Computed values

SiO2 on Si(001), Si dangling bond (backed by three Si, a centre of the Pb family) near the interface, 1.0 Å into the Si from interface 1
functional: DFT-HSE06
remark: one site in one model; this method failed its lab check
trap energy ET − EV for the 0/-1 transition, referenced to the Si valence band: 0.77 eV
(0/-1) charge transition level below the CBM of Si: 0.35 eV
thermodynamic transition level ε(0/-1) relative to the valence band maximum of amorphous SiO2: 4.37 eV
(0/-1) charge transition level below the CBM of amorphous SiO2: 3.10 eV